{"compound": "alpha-gallium mononitride", "system": "Fe_Ga defect, charge -1, spin 2, about Cs symmetry, nucleus: Ga with 4 N at 1.90 to 1.96 Å, 3.19 Å from the atom with the most spin, mean of 2 alike", "method": "HSE06", "remark": "the isotropic part lacks core polarization", "⁶⁹Ga isotropic hyperfine coupling [MHz]": 3.10, "⁶⁹Ga anisotropic hyperfine parameter b (A∥ = a + 2b) [MHz]": 0.49}